DFT results

Within DFT-r2SCAN, a (001) slab of magnesium thallium chloride MgTl2Cl4 (space group C2/m) (film thickness 15.1 Å) is found to have a VBM depth below vacuum of 6.39 eV.
Within DFT-r2SCAN, Pt replacing Co in C15 HfCo2 (space group Fd-3m) (1 out of 16) (remark: doubtful: two programs disagree under PBEsol) is found to have a ΔV_atom/V_atom of 1.911 %.
Within DFT-r2SCAN, Ba substituting for La in LaPd5P (space group P4/mmm) (1 in 4) is found to have a substitution energy E_sub of 1.91 eV.
Within DFT-PBEsol, B4NP2As (010) (space group Cm) (film thickness 7.6 Å) is found to have a calculated VBM–CBM gap of 0.92 eV.
Within PBEsol+D3(BJ), As substituting for Te (site 1 of 2) in Al2Te2BrI (space group Cm) (1 in 12) (remark: doubtful: it includes the strain energy of another functional's geometry) is found to have a substitution energy E_sub of 1.45 eV.
In6Ga2Te3Se3S2 (space group Cm) was studied in HSE06+D3(BJ), where its calculated VBM–CBM gap equals 0.89 eV.
Within WC, the Ca-Pt-Au compound Ca4PtAu (space group C2/c) (remark: doubtful: it includes the strain energy of another functional's geometry) is found to have an enthalpy of formation of -0.66 eV atom⁻¹.
As replacing Al (6-fold site) in Cu-Al compound Cu2Al3 (space group P-3m1) (1 out of 18) was studied in DFT-PBEsol (remark: doubtful), where its substitution energy E_sub equals 0.89 eV.
Within SevenNet-0 (machine-learned potential), the Ti-Nb-Mo-Co compound Ti5NbMo4Co2 (space group I4/mmm) is found to have a maximum zone-centre phonon frequency ω_max of the modelled cell of 258.5 cm-1 and a ΔE_mix vs. P4/mmm Ti3Mo2Co and P4/mmm Nb3Mo2Co of -3.369 meV per atom.
Within DFT-r2SCAN, MnCoPdNi (space group P42/mmc) is found to have a DOS within ~0.4 eV of EF of 0.602 states/eV per atom, a spin polarization P close to the Fermi level of -47.56 % and a highest spin magnetic moment among all atomic sites of 3.710 μ_B.
A neutral Pd vacancy in SrPdZnGa2 (space group I-4m2) (25-atom cell, from the pure elements) was studied in MACE-MPA-0 (machine-learned potential), where its formation enthalpy equals 1.52 eV.
Within r²SCAN+rVV10, an atomically thin sheet of PdN2O6 (space group P21/c) (1-layer) (remark: doubtful) is found to have a thickness t measured between outermost atomic centres of 4.345 Å and a unit-cell parameter a of 5.440 Å.